DFT results

- CuO3Sn2 (Pm, no. 6): r²SCAN+rVV10 formation energy -1.41 eV/atom